| Compound | Space group | Functional | Remark | Formation energy [eV per atom] | experiment |
|---|---|---|---|---|---|
| high quartz (silicon(IV) oxide) | - | DFT-LDA | - | -3.16 | SiO2 (amorphous, vitreous): formation enthalpy -3.1213 eV/atom (298 K) |
| tetragonal HfSiGe2 | P-4m2 | LAK | - | 0.40 | - |
| rhombohedral Cu4SbCo3O8 | R-3m | PBE+U | - | -1.23 | - |
| Mg6SSe5 | P3m1 | PET-MAD-S 1.6 (machine-learned potential) | - | -1.50 | - |
| monoclinic Ti2CN | C2/m | DFT (r2SCAN) | - | -1.55 | - |
| orthorhombic Ti2VCN2 | Imm2 | DFT-LDA | doubtful: it includes the strain energy of another functional's geometry | -1.54 | - |
| In3TeSeS | Cm | SevenNet-0+D3(BJ) (machine-learned potential) | - | -0.45 | - |
| tetragonal In5TlBi6 | P-4m2 | DFT (r2SCAN) | doubtful: it includes the strain energy of another functional's geometry | 0.02 | - |
| trigonal MoSiC2 | P3m1 | DFT-LDA | doubtful: it includes the strain energy of another functional's geometry | 0.29 | - |
| tetragonal LaScAl2O6 | I-42m | DFT (PBEsol) | - | -3.29 | - |
| monoclinic CoCu | C2/m | DFT-LDA | doubtful: it includes the strain energy of another functional's geometry | 0.18 | - |
| orthorhombic Fe3Co2Pd | Cmmm | PET-OMat-S (machine-learned potential) | - | 0.03 | - |